Computed values

## Pca2₁ ZrO<sub>2</sub> with 18.8% Ho on cation sites, compensated by vacancies on 4.69% of O sites, zero stress, single Zr<sub>26</sub>Ho<sub>6</sub>O<sub>61</sub> SQS, single domain, axis 1 ∥ long axis, axis 3 ∥ P (fluorite reference)
r2SCAN+rVV10 results
remark: not checked against measurements; the polar phase is strongly distorted; a more distorted form of the stress-free polar phase is lower
stress-form piezoelectric constant (e33): -0.09 C/m²
stress-form piezoelectric constant (e31): 1.01 C/m²
stress-form piezoelectric constant (e32): -0.25 C/m²
stress-form piezoelectric constant (e15): 0.25 C/m²
stress-form piezoelectric constant (e24): 0.84 C/m²